Calculated properties

Calculations on Co (P6_3/mmc) (triaxial tension, σ_1 = σ_2 = σ_3) with PBEsol (remark: past the first instability in PBEsol) yield a Co–Co bond length (most elongated bond, mean linear strain ε = 20%) of 2.938 angstrom.